When SrNi2Ge2 [I4/mmm] is calculated with WC, the density of states N(E) averaged over approximately EF ± 0.2 eV is 0.632 states/eV per atom.
We ran revPBE on the (100) face of lithium gallium aluminum oxide (Li3GaAl2O6) [C2/m, No. 12] (film thickness 8.7 Å) and found that its electron affinity is 2.36 eV.
When a (101) thin film of nickel thallium sulfide (Ni2TlS2) (roughly 7 Å in thickness, outermost S sites occupied by O) is calculated with PBEsol, the magnetic moment per atom is 0.11 μB per atom.
When gallium replacing mercury in potassium mercury arsenide (KHgAs) [P63/mmc, No. 194] (substituted fraction x = 1/8) is calculated with LDA (remark: doubtful), the net spin magnetisation per cell is 0.000 μB and the largest atomic spin magnetic moment is 0.000 μB.
When a neutral sulfur-site vacancy in Janus PtSSe (supercell size: 27 atoms) is calculated with r2SCAN (remark: doubtful), the density of states N(E) averaged over approximately EF ± 0.4 eV is 0.252 states/eV per atom.
When ilmenite-type lithium metatantalate is calculated with PBEsol, the calculated widest band gap in the vicinity of the Fermi level is 4.350 eV and the calculated ε(lowest unoccupied) − ε(highest occupied) is 4.350 eV. Experimentally, LiTaO3 (R3c) has a band gap of 4.7 eV.
When a neutral Al-on-Sc antisite in C15 ScAl2 [Fd-3m] (24-atom cell, Sc-rich) is calculated with PBEsol, the formation energy is 2.45 eV.
When gold replacing lithium (next to 1 Cd, 10 Li and 3 Zn) in intermetallic Li6CdZn [R-3m, No. 166] (substituted fraction x = 1/24) is calculated with LAK, the density of states N(E) averaged over approximately EF ± 0.4 eV is 0.369 states/eV per atom.
We ran MACE-MPA-0 (machine-learned potential) on Nb substituting for Os in OsSb2 [Pnnm] (1 in 8) and found that its substitutional energy is -0.23 eV.
We ran r²SCAN+rVV10 on a neutral indium-on-phosphorus antisite defect in CuPt-ordered In2PAs (supercell size: 28 atoms) (remark: doubtful: the moment doesn't fit the electron count, so bands are partly filled on this k-mesh) and found that its net spin magnetisation per cell is 1.249 μB and its largest atomic spin magnetic moment is 0.185 μB.
When YInSc3AlN6 [Cm] is calculated with PET-OMat-S (machine-learned potential), the incompressibility is 164 GPa.
When a two-dimensional (2D) nanosheet of zirconium chloronitride (ZrNCl) [R-3m, No. 166] (1 ML) is calculated with LDA, the cleaving energy is 0.16 J/m2.